Computed values

gaseous HfCp2F, name: bis(cyclopentadienyl)fluorohafnium; r²SCAN-D4//ωB97X-D3(BJ) (remark: not checked against measurements); vertical ionization energy: 5.97 eV; adiabatic ionization energy: 5.92 eV; adiabatic electron affinity: 0.17 eV; anion vertical detachment energy: 0.25 eV
gaseous MoO(OEt), name: ethoxooxomolybdenum; B2GP-PLYP-D3(BJ)//ωB97X-D3(BJ) (remark: not checked against measurements); vertical ionization energy: 7.55 eV; adiabatic ionization energy: 7.46 eV; vertical electron affinity: 0.83 eV; adiabatic electron affinity: 0.92 eV; anion vertical detachment energy: 0.93 eV
gaseous (SiCl3)2O, name: hexachlorodisiloxane; B2GP-PLYP-D3(BJ)//ωB97X-D3(BJ); vertical ionization energy: 11.57 eV; adiabatic ionization energy: 10.87 eV; adiabatic electron affinity: 0.71 eV
gaseous RhMe2, name: dimethylrhodium; ωB97M-V//ωB97X-D3(BJ) (remark: not checked against measurements); vertical ionization energy: 8.08 eV; vertical electron affinity: 0.73 eV; adiabatic electron affinity: 0.83 eV; anion vertical detachment energy: 0.80 eV
gaseous Ga(NH2), name: amidogallium; ωB97M-V//ωB97X-D3(BJ); vertical ionization energy: 9.14 eV
gaseous MoSCl3, name: trichlorosulfidomolybdenum; r²SCAN-D4//ωB97X-D3(BJ) (remark: not checked against measurements); vertical ionization energy: 8.18 eV; adiabatic ionization energy: 8.05 eV; vertical electron affinity: 2.56 eV; adiabatic electron affinity: 2.95 eV; anion vertical detachment energy: 3.11 eV
gaseous Re(O)Me, name: methyloxorhenium; ωB97M-V//ωB97X-D3(BJ); vertical ionization energy: 8.46 eV
gaseous PO(OH)2, name: dihydroxooxophosphorus; r²SCAN-D4//ωB97X-D3(BJ) (remark: not checked against measurements); vertical ionization energy: 9.49 eV; adiabatic ionization energy: 8.18 eV; vertical electron affinity: 1.09 eV; adiabatic electron affinity: 2.11 eV; anion vertical detachment energy: 2.96 eV
gaseous TaF3(NH2), name: amidotrifluorotantalum; ωB97M-V//ωB97X-D3(BJ) (remark: not checked against measurements); vertical ionization energy: 7.96 eV; adiabatic ionization energy: 6.80 eV; vertical electron affinity: 0.33 eV; adiabatic electron affinity: 1.47 eV; anion vertical detachment energy: 1.92 eV
gaseous Ir(CO)(PH3), name: carbonyl(phosphine)iridium; PBE0-D3(BJ)//ωB97X-D3(BJ) (remark: not checked against measurements); vertical ionization energy: 7.69 eV; anion vertical detachment energy: 1.80 eV
gaseous Nb(vinyl)Cl4, name: tetrachloro(vinyl)niobium; r²SCAN-D4//ωB97X-D3(BJ) (remark: not checked against measurements); vertical ionization energy: 9.83 eV; adiabatic ionization energy (the cation is rearranged): 8.42 eV; vertical electron affinity: 2.21 eV; adiabatic electron affinity: 2.64 eV; anion vertical detachment energy: 2.79 eV
gaseous SnF(OH)2, name: fluorodihydroxotin; ωB97M-V//ωB97X-D3(BJ) (remark: not checked against measurements); vertical ionization energy: 9.68 eV; adiabatic ionization energy: 8.70 eV; vertical electron affinity: 2.56 eV; adiabatic electron affinity: 3.34 eV; anion vertical detachment energy: 3.92 eV
gaseous CuCp(NH3), name: ammine(cyclopentadienyl)copper; B2GP-PLYP-D3(BJ)//ωB97X-D3(BJ) (remark: not checked against measurements); vertical ionization energy: 6.84 eV; adiabatic ionization energy: 6.76 eV
gaseous OBr2, name: oxygen dibromide; PBE0-D3(BJ)//ωB97X-D3(BJ) (remark: not checked against measurements); vertical ionization energy: 10.02 eV; vertical electron affinity: 1.66 eV; adiabatic electron affinity: 2.62 eV; anion vertical detachment energy: 3.58 eV
gaseous MoO2(OH)2, name: dihydroxodioxomolybdenum; B2GP-PLYP-D3(BJ)//ωB97X-D3(BJ) (remark: not checked against measurements; spin-contaminated); vertical ionization energy: 11.91 eV
gaseous SiOI2, name: diiodooxosilicon; CCSD(T)//ωB97X-D3(BJ); vertical ionization energy: 10.26 eV; adiabatic ionization energy: 9.96 eV
gaseous GaCl3(py), name: trichloro(pyridine)gallium; r²SCAN-D4//ωB97X-D3(BJ) (remark: not checked against measurements); vertical ionization energy: 9.75 eV; adiabatic ionization energy: 9.49 eV; vertical electron affinity: 0.94 eV; adiabatic electron affinity: 1.46 eV; anion vertical detachment energy: 1.75 eV
gaseous GeCl(OH)2, name: chlorodihydroxogermanium; r²SCAN-D4//ωB97X-D3(BJ) (remark: not checked against measurements); vertical ionization energy: 9.17 eV; adiabatic ionization energy: 8.11 eV; vertical electron affinity: 1.88 eV; adiabatic electron affinity: 2.91 eV; anion vertical detachment energy: 3.72 eV
gaseous SiHBr3, name: tribromosilane; ωB97M-V//ωB97X-D3(BJ); vertical ionization energy: 10.79 eV; adiabatic ionization energy: 10.31 eV
gaseous WCl4(NH2), name: amidotetrachlorotungsten; B2GP-PLYP-D3(BJ)//ωB97X-D3(BJ) (remark: not checked against measurements); vertical ionization energy: 8.29 eV; adiabatic ionization energy: 8.15 eV; vertical electron affinity: 2.60 eV; adiabatic electron affinity: 2.85 eV; anion vertical detachment energy: 3.06 eV
gaseous PH(OH), name: hydrido(hydroxo)phosphorus; CCSD(T)//ωB97X-D3(BJ) (remark: not checked against measurements); vertical ionization energy: 8.43 eV; adiabatic ionization energy: 8.29 eV; vertical electron affinity: 0.41 eV; adiabatic electron affinity: 0.74 eV; anion vertical detachment energy: 1.02 eV
gaseous SF3Cl, name: chlorotrifluorosulfur; CCSD(T)//ωB97X-D3(BJ) (remark: not checked against measurements); vertical ionization energy: 12.24 eV; adiabatic ionization energy (the cation is in loosely held pieces): 10.31 eV; vertical electron affinity: 0.43 eV; anion vertical detachment energy: 4.27 eV
gaseous CrS, name: chromium monosulfide; B2GP-PLYP-D3(BJ)//ωB97X-D3(BJ) (remark: not checked against measurements); vertical ionization energy: 7.60 eV; adiabatic ionization energy: 7.59 eV; vertical electron affinity: 1.66 eV; adiabatic electron affinity: 1.65 eV; anion vertical detachment energy: 1.66 eV
gaseous SrBr, name: strontium monobromide; ωB97M-V//ωB97X-D3(BJ) (remark: not checked against measurements); vertical ionization energy: 5.53 eV; adiabatic ionization energy: 5.52 eV; vertical electron affinity: 1.16 eV; adiabatic electron affinity: 1.24 eV; anion vertical detachment energy: 1.23 eV